Calculated properties

Compound  Space group  Theory  Remark  Formation enthalpy [eV/atom]
ordered ZnS0.75Te0.25  P3m1  LDA  doubtful: it includes the strain energy of another functional's geometry  -0.7
In3BSb4  I-42m  MACE-MPA-0 (machine-learned potential)  -  0.1